First-principles data

Compound & Space group & Theory & Remark & Magnetization M [Bohr magnetons per atom] \\
\hline
InVO3 & Pnma & r2SCAN+U & the magnetic order is undecided & 0.0 \\